MgTi3O7 in P-1 by r2SCAN meta-GGA => D_calc 4.05 g cm⁻³, ΔE vs. competing phases 27 meV atom⁻¹, cohesive energy 6.49 eV per atom
TaRh₆In₅ intermetallic in Cmmm, #65 by DFT (PBEsol) => D_calc 11.76 g cm⁻³, density of states at the Fermi level 0.37 per eV per atom
CaMgMo6Se8 in P-1 by r2SCAN meta-GGA => D_calc 6.05 g cm⁻³, ΔE vs. competing phases 16 meV atom⁻¹, cohesive energy 4.49 eV per atom
TlMg7Zn6Te7Se7 in R3 by r2SCAN meta-GGA => D_calc 4.60 g cm⁻³, ΔE vs. competing phases 67 meV atom⁻¹, cohesive energy 2.95 eV per atom